YPdGe2 in P2_1/m, monoclinic, point defect Zr_Y, 1-in-8 replacement / GGA-PBEsol / substitution energy 1.11 eV
LaPdAuIn in R3m / GGA-PBEsol (remark: without LO-TO splitting) / highest zone-center phonon 162 cm-1
rhombohedral cadmium metastannate, point defect Bi_Sn, 1-in-8 replacement / LMBJ / theoretical widest gap near the Fermi level 1.410 eV / theoretical gap between filled and empty levels 0.554 eV [observed: undoped CdSnO3 (ilmenite, R-3): band gap = 3.07 eV]
Fe11Si5 in Pm-3m, Sb substituting for Fe (next to 8 Fe), 1 in 22 / GGA-PBEsol / density of states within about 0.4 eV of the Fermi level 0.681 states/eV per atom / spin polarisation near the Fermi level 38.32 % / net spin moment of the cell 21.07 μB / largest spin moment on one atom 2.660 μB
Zr2Ti2Cr3N7 in R3m, S substituting for N (site 4 of 7), 4.76% S / GGA-PBEsol / density of states within about 0.4 eV of the Fermi level 0.423 states/eV per atom / spin polarisation near the Fermi level 13.34 % / net spin moment of the cell 20.35 μB / largest spin moment on one atom 2.257 μB
BaCaZnAs2 in Cmc2_1, orthorhombic, (110) surface plane, film thickness 16.7 Å / vdW-DF-C09 / electron affinity 1.48 eV
Ti5WRu4 in P4/mmm, neutral Ti vacancy (site 1 of 3), 40-atom cell, from the pure elements / r²SCAN / formation energy 4.56 eV
Mg2Pd in I4/mcm, tetragonal, (100) surface plane, film thickness 9.5 Å / r²SCAN / work function 3.37 eV
Mo3Zn2N in P4_132, cubic, (001) surface plane, film thickness 10.1 Å / DFT-LDA / work function 4.62 eV
Ti2In in I4/mmm, tetragonal, point defect Zn_In, 1-in-9 replacement / HSE / substitution energy 0.02 eV
Pd6Au2Ag in C2/m / GGA-PBEsol / density of states within about 0.2 eV of the Fermi level 1.194 states/eV per atom / shear modulus (Hill average) 49.60 GPa / Young's modulus (Hill average) 136.7 GPa / Poisson's ratio (Hill average) 0.378 / longitudinal speed of sound in a polycrystal 4.289 km/s / transverse speed of sound in a polycrystal 1.897 km/s
LaRhSi2 in P21/m, (010) surface, 8.2 Å film / optB88-vdW (remark: doubtful: it includes the strain energy of another functional's geometry) / surface energy 1.28 J/m2
CrB-type vanadium monoboride in Cmcm, orthorhombic, (100) surface plane, film thickness 7.5 Å / SCAN+rVV10 / theoretical band gap 0.00 eV [observed: bulk VB (Cmcm): band gap = 0 eV (metallic, no gap)]
Ti3Pt2Zn in Pmma, orthorhombic, point defect Hf_Ti (next to 4 Pt, 4 Ti and 4 Zn), 1-in-12 replacement / r²SCAN (remark: doubtful: it includes the strain energy of another functional's geometry) / substitution energy 0.18 eV
In2GaP2As in I-4m2, tetragonal, (100) surface plane, film thickness 8.2 Å / HSEsol / theoretical smallest direct gap 1.677 eV
Ba3MnSb2O6 in P-3m1, trigonal, (10-10) surface plane, film thickness 5.0 Å / HSE / work function 3.59 eV